{"compound": "cubic Rb2KAlF6", "space_group": "Fm-3m, cubic", "method": "G₀W₀@r2SCAN (with r2SCAN's spin-orbit coupling added)", "calculated smallest direct gap from G0W0 with spin-orbit coupling [eV]": 11.52, "lowest direct bandgap relative to the fundamental bandgap (one-shot GW with spin-orbit interaction) [eV]": 0.00}
{"compound": "monoclinic MgZn2Te3", "space_group": "Cc, monoclinic", "method": "G₀W₀@r2SCAN (with r2SCAN's spin-orbit coupling added)", "calculated smallest direct gap from G0W0 with spin-orbit coupling [eV]": 2.74, "lowest direct bandgap relative to the fundamental bandgap (one-shot GW with spin-orbit interaction) [eV]": 0.00}
{"compound": "γ-Ge3N4", "space_group": "Fd-3m, cubic", "method": "G₀W₀@r2SCAN (with r2SCAN's spin-orbit coupling added)", "calculated smallest direct gap from G0W0 with spin-orbit coupling [eV]": 3.63, "lowest direct bandgap relative to the fundamental bandgap (one-shot GW with spin-orbit interaction) [eV]": 0.06}
{"compound": "orthorhombic LiCaBi", "space_group": "Pnma, orthorhombic", "method": "G₀W₀@r2SCAN (with r2SCAN's spin-orbit coupling added)", "calculated smallest direct gap from G0W0 with spin-orbit coupling [eV]": 1.04, "lowest direct bandgap relative to the fundamental bandgap (one-shot GW with spin-orbit interaction) [eV]": 0.02}
{"compound": "monoclinic MgBe2Te3", "space_group": "Cc, monoclinic", "method": "G₀W₀@r2SCAN (with r2SCAN's spin-orbit coupling added)", "calculated smallest direct gap from G0W0 with spin-orbit coupling [eV]": 3.67, "lowest direct bandgap relative to the fundamental bandgap (one-shot GW with spin-orbit interaction) [eV]": 0.55}
{"compound": "trigonal kalsilite (KAlSiO4)", "method": "G₀W₀@r2SCAN", "calculated smallest direct gap from G0W0 with spin-orbit coupling [eV]": 8.03, "lowest direct bandgap relative to the fundamental bandgap (one-shot GW with spin-orbit interaction) [eV]": 0.00}
{"compound": "orthorhombic Ag2SiO3", "space_group": "P212121, orthorhombic", "method": "G₀W₀@r2SCAN (with r2SCAN's spin-orbit coupling added)", "calculated smallest direct gap from G0W0 with spin-orbit coupling [eV]": 2.48, "lowest direct bandgap relative to the fundamental bandgap (one-shot GW with spin-orbit interaction) [eV]": 0.00}
{"compound": "tetragonal NaAlTe2", "space_group": "I4/mcm, tetragonal", "method": "G₀W₀@r2SCAN (with r2SCAN's spin-orbit coupling added)", "calculated smallest direct gap from G0W0 with spin-orbit coupling [eV]": 2.68, "lowest direct bandgap relative to the fundamental bandgap (one-shot GW with spin-orbit interaction) [eV]": 0.12}
{"compound": "tetragonal Ca4ZnO5", "space_group": "I4, tetragonal", "method": "G₀W₀@r2SCAN (with r2SCAN's spin-orbit coupling added)", "calculated smallest direct gap from G0W0 with spin-orbit coupling [eV]": 5.54, "lowest direct bandgap relative to the fundamental bandgap (one-shot GW with spin-orbit interaction) [eV]": 0.07}
{"compound": "rhombohedral Ca3SiN3", "space_group": "R-3, rhombohedral", "method": "G₀W₀@r2SCAN", "calculated smallest direct gap from G0W0 with spin-orbit coupling [eV]": 1.55, "lowest direct bandgap relative to the fundamental bandgap (one-shot GW with spin-orbit interaction) [eV]": 0.15}
{"compound": "monoclinic Pb5Zr3Ti2O15", "space_group": "Cm, monoclinic", "method": "G₀W₀@r2SCAN (with r2SCAN's spin-orbit coupling added)", "calculated smallest direct gap from G0W0 with spin-orbit coupling [eV]": 4.01, "lowest direct bandgap relative to the fundamental bandgap (one-shot GW with spin-orbit interaction) [eV]": 0.00}
{"compound": "tetragonal Mg2SnSiP4", "space_group": "I-4, tetragonal", "method": "G₀W₀@r2SCAN (with r2SCAN's spin-orbit coupling added)", "calculated smallest direct gap from G0W0 with spin-orbit coupling [eV]": 2.56, "lowest direct bandgap relative to the fundamental bandgap (one-shot GW with spin-orbit interaction) [eV]": 0.00}
{"compound": "orthorhombic Mg2HgS3", "space_group": "Cmc21, orthorhombic", "method": "G₀W₀@r2SCAN (with r2SCAN's spin-orbit coupling added)", "calculated smallest direct gap from G0W0 with spin-orbit coupling [eV]": 3.56, "lowest direct bandgap relative to the fundamental bandgap (one-shot GW with spin-orbit interaction) [eV]": 0.00}
{"compound": "Ca4Bi2O", "space_group": "I4/mmm", "method": "G₀W₀@r2SCAN (with r2SCAN's spin-orbit coupling added)", "calculated smallest direct gap from G0W0 with spin-orbit coupling [eV]": 1.78, "lowest direct bandgap relative to the fundamental bandgap (one-shot GW with spin-orbit interaction) [eV]": 0.29}
{"compound": "triclinic Ba2Te3", "space_group": "P-1, triclinic", "method": "G₀W₀@r2SCAN (with r2SCAN's spin-orbit coupling added)", "calculated smallest direct gap from G0W0 with spin-orbit coupling [eV]": 1.91, "lowest direct bandgap relative to the fundamental bandgap (one-shot GW with spin-orbit interaction) [eV]": 0.00}
{"compound": "rhombohedral KIrSe2", "space_group": "R-3m, rhombohedral", "method": "G₀W₀@r2SCAN (with r2SCAN's spin-orbit coupling added)", "calculated smallest direct gap from G0W0 with spin-orbit coupling [eV]": 1.87, "lowest direct bandgap relative to the fundamental bandgap (one-shot GW with spin-orbit interaction) [eV]": 0.14}